Computed values

Calculations on CsRbLi4Br6 [C2/m] with r2SCAN yield a hole mass (harmonic mean over directions) of 0.991 m_e.